Simulation summary

At the r2SCAN+rVV10 level, the reaction Hf(NMe2)4 → Hf(NMe2)3* + NMe2* (dissociative adsorption) on amorphous HfO₂ with no terminating surface groups (1.19 nm² cell) (remark: one patch of a glass that a learned potential made; the saddle covers only a later part of the step; the saddle may be that of another motion; charges from the smooth valence density) shows a q_Bader(reacting O) at the TS of -1.32 e and a q_Bader(reacting N) at the TS of -1.28 e. At the RPBE//r2SCAN+rVV10 level, the etch step (*Ge)2(*SiH)GeH + CH3(g) → (*Ge)2(*SiH)Ge• + CH4(g) (CH3• taking H) on Si0.5Ge0.5(100)-(2×1), with one H on each dimer atom (1.22 nm² cell) (remark: r2SCAN+rVV10 missed its lab check on barriers; no saddle was found; one random arrangement of the alloy; semilocal DFT tends to lower or remove radicals' barriers) shows a largest cumulative energy rise from any state to a later one on the reaction and desorption pathway of 0.03 eV. According to B2GP-PLYP-D3(BJ)//ωB97X-D3(BJ), e + SiCl₂(C₂H₄) → C₂H₄ + SiCl₂+ + 2e (dissociative ionization, gas phase) (remark: not checked against measurements) has a thermochemical threshold at 0 K of 10.44 eV. According to B2GP-PLYP-D3(BJ)//ωB97X-D3(BJ), gaseous GeHBr (name: bromogermylene) has an IE_v of 9.37 eV. According to r²SCAN, rhodium [Fm3̄m] (in hydrostatic tension) (remark: run without spin, though a magnetic state lies lower at the highest stress) has a strain energy at 0.8% mean linear strain of 6.6 meV/atom, a strain energy at 2% mean linear strain of 39.7 meV/atom, a strain energy at 4% mean linear strain of 146.9 meV/atom, a strain energy at 6% mean linear strain of 305.5 meV/atom and a strain energy at 8% mean linear strain of 502.4 meV/atom. At the ωB97M-V without VV10//ωB97X-D3(BJ) level, gaseous Ir(acac)(CO) (name: (acetylacetonato)(carbonyl)iridium) shows a total dipole moment of 4.43 D. At the PBE0-D3(BJ)//ωB97X-D3(BJ) level, the OH⁺ + TiCl₂ + 2e⁻ fragmentation channel of gas-phase TiCl₂(OH) under electron impact (remark: not checked against measurements) shows a thermochemical threshold at 0 K of 17.80 eV. At the ωB97M-V//ωB97X-D3(BJ) level, gaseous IrMeF⁺ (rearranged, cation of: fluoro(methyl)iridium) shows a multiplicity of the electronic ground state of 1.